Compound & Space group & Method & Result \\
\hline
LaNiCuGa & R3m & MACE-MPA-0 (machine-learned potential) & elastic constant C44 22.54 GPa; Poisson's ratio (Hill average) 0.327; longitudinal speed of sound in a polycrystal 3.933 km/s; transverse speed of sound in a polycrystal 1.993 km/s; elastic Debye temperature 248.7 K \\
Ag$_{3}$VTe$_{4}$ & P$\bar{4}$3m & DFT-LDA & elastic constant C44 7.77 GPa; Poisson's ratio (Hill average) 0.326; longitudinal speed of sound in a polycrystal 2.471 km/s; transverse speed of sound in a polycrystal 1.257 km/s; elastic Debye temperature 136.5 K \\
HgCd3S2Te2 & P3m1 & SG4 & elastic constant C44 10.97 GPa; Poisson's ratio (Hill average) 0.373; longitudinal speed of sound in a polycrystal 3.287 km/s; transverse speed of sound in a polycrystal 1.479 km/s; elastic Debye temperature 160.9 K \\
KLiCdSe$_{2}$ & P3m1 & PET-MAD-S 1.6 (machine-learned potential) & elastic constant C44 19.93 GPa; Poisson's ratio (Hill average) 0.249; longitudinal speed of sound in a polycrystal 3.762 km/s; transverse speed of sound in a polycrystal 2.174 km/s; elastic Debye temperature 242.0 K \\
MgIrSb & F$\bar{4}$3m & DFT (PBEsol) & elastic constant C44 40.63 GPa; Poisson's ratio (Hill average) 0.353; longitudinal speed of sound in a polycrystal 4.278 km/s; transverse speed of sound in a polycrystal 2.037 km/s; elastic Debye temperature 251.9 K \\
LiSr$_{2}$BiO & P4/mmm & SevenNet-0+D3(BJ) (machine-learned potential) & elastic constant C44 32.22 GPa; Poisson's ratio (Hill average) 0.270; longitudinal speed of sound in a polycrystal 3.844 km/s; transverse speed of sound in a polycrystal 2.159 km/s; elastic Debye temperature 249.4 K \\
Mg4RhAg & P4/mmm & PET-OMAD-S (machine-learned potential) & elastic constant C44 57.38 GPa; Poisson's ratio (Hill average) 0.266; longitudinal speed of sound in a polycrystal 4.734 km/s; transverse speed of sound in a polycrystal 2.673 km/s; elastic Debye temperature 339.5 K \\
MgPdCuGe & F-43m & DFT (PBEsol) & elastic constant C44 44.25 GPa; Poisson's ratio (Hill average) 0.420 \\